According to PET-OMat-S (machine-learned potential), YScZn4 [C2/m, No. 12] has a shear modulus (VRH average) of 32.75 GPa, an E_Hill of 84.24 GPa, a Poisson's ratio νH in the Hill approximation of 0.286, a polycrystalline longitudinal sound velocity of 4.314 km s⁻¹, a transverse elastic wave velocity in the polycrystal of 2.361 km s⁻¹ and an elastic-constant Debye temperature TD of 295.7 K.
According to DFT (PBEsol), Cd5SSe2Te2 [R3m, No. 160] has a shear modulus (VRH average) of 14.61 GPa, an E_Hill of 39.78 GPa, a C11 of 71.23 GPa, a C12 of 37.51 GPa, a C13 of 33.64 GPa and a C33 of 77.48 GPa.
According to PET-MAD-S 1.6 (machine-learned potential), Cs3KRb2Au3Cl3 [Cm] has a shear modulus (VRH average) of 6.84 GPa, an E_Hill of 17.34 GPa, a maximum zone-centre vibrational frequency of the computational cell of 121.1 cm⁻¹, a ΔH_mix relative to CsRbAuCl (R3m) and CsKAuCl (R3m) of 1.148 meV atom⁻¹, a Poisson's ratio νH in the Hill approximation of 0.268 and a polycrystalline longitudinal sound velocity of 2.200 km s⁻¹.
At the SevenNet-l3i5 (machine-learned potential) level, AuVS2 [R-3m, No. 166] shows a shear modulus (VRH average) of 25.34 GPa, an E_Hill of 68.38 GPa, a C11 of 83.76 GPa, a C12 of 50.11 GPa, a C13 of 54.39 GPa and a C33 of 280.9 GPa.